Computed values

1. N₄Sc₃Ti (#221): GGA-PBEsol density of electronic states g(E) within roughly 0.4 eV on either side of the Fermi level 0.166 states/eV per atom
2. BiMg (#187), with +1% equibiaxial strain applied parallel to (0001): r2SCAN meta-GGA density of electronic states g(E) within roughly 0.4 eV on either side of the Fermi level 0.491 states/eV per atom
3. Ge₅Si₄Sn (#160): GGA-PBEsol density of electronic states g(E) within roughly 0.4 eV on either side of the Fermi level 0.079 states/eV per atom
4. Ge₇Sn (#215), neutral Sn vacancy (VSn), 32-atom supercell: GFN1-xTB (tight binding) density of electronic states g(E) within roughly 0.4 eV on either side of the Fermi level 0.298 states/eV per atom
5. B₄Ta₃ (#71), N atom occupying a B lattice site (NB) (9-fold site), 1 of 20 replaced: GGA-PBEsol density of electronic states g(E) within roughly 0.4 eV on either side of the Fermi level 0.272 states/eV per atom
6. CaIn2Si2 (P4mm): GGA-PBEsol (remark: doubtful) density of electronic states g(E) within roughly 0.4 eV on either side of the Fermi level 0.188 states/eV per atom
7. CNZr₃ (#161), S atom occupying a C lattice site (SC), 1 of 6 replaced: GGA-PBE density of electronic states g(E) within roughly 0.4 eV on either side of the Fermi level 0.575 states/eV per atom
8. GaInSe₂ (#123), As atom occupying a Se lattice site (AsSe) (next to 2 Ga and 4 In), 1 of 16 replaced: GGA-PBEsol density of electronic states g(E) within roughly 0.4 eV on either side of the Fermi level 0.358 states/eV per atom
9. niobium diselenide, freestanding sheet: GGA-PBE (remark: doubtful) density of electronic states g(E) within roughly 0.4 eV on either side of the Fermi level 0.710 states/eV per atom
10. GePt₄Si₃ (#6), neutral H interstitial defect (Hᵢ), 32-atom supercell: r2SCAN+D3(BJ) density of electronic states g(E) within roughly 0.4 eV on either side of the Fermi level 0.247 states/eV per atom
11. LiSc (P4/mmm): GGA-PBEsol density of electronic states g(E) within roughly 0.4 eV on either side of the Fermi level 1.238 states/eV per atom
12. NbMoSe2S2 (P3m1), neutral Mo-on-Nb antisite, 24-atom cell: GFN1-xTB (tight binding) density of electronic states g(E) within roughly 0.4 eV on either side of the Fermi level 0.407 states/eV per atom